Q: What does HSE06 give for a neutral yttrium-site vacancy (V_Y) in YRh3Cu2 (P6/mmm) (36 atoms per supercell)?
A: The DOS within ~0.4 eV of EF is 0.698 states/eV per atom.

Q: What does PBEsol give for cobalt on the osmium site (Co_Os) in CsK2OsO4 (I-4m2) (on 1 of 4 sublattice sites)?
A: The DOS within ~0.4 eV of EF is 0.557 states/eV per atom, the degree of spin polarisation around EF is 5.09 %, the M_tot per cell is 4.597 μB and the maximum atom-resolved spin moment is 1.876 μB.

Task: estimate the LDA result for Sb substituting for W in WMoSe2Te2 (P-3m1) (1 in 6) (remark: doubtful: it includes the strain energy of another functional's geometry).
Answer: ΔE_sub 2.93 eV

Task: estimate the r²SCAN result for a (11-20) slab of Ru5Rh (P-6m2) (thickness t = 4.0 Å).
Answer: nearest-neighbor distance averaged over all atoms 2.460 Å, separation of the film's two opposite outermost atomic planes 2.491 Å and separation of the closest pair of atoms 2.420 Å